First-principles data

FrMgPO₄·6H₂O (space group F4̄3m, No. 216); r²SCAN; energy offset between the first and second valence bands: 0.00 eV